Calculated properties

r2SCAN gives Ti substituting for Ta in Ta3CN2 in R32 (1 in 12) a cell length a of 5.142 Å, a lattice parameter c of 8.573 Å, an average nearest-neighbor distance at the 6-coordinate dopant site of 2.231 Å and a relative change in mean atomic volume of -0.629 %.

PBEsol predicts that In2AlAs2Sb in Imm2 has a cell length a of 4.304 Å, a lattice parameter b of 4.335 Å, a lattice parameter c of 18.29 Å, a ρ of 5.140 g/cm3, an avg. NN distance r$_{NN}$ of 2.600 Å and a shortest interatomic distance of 2.518 Å.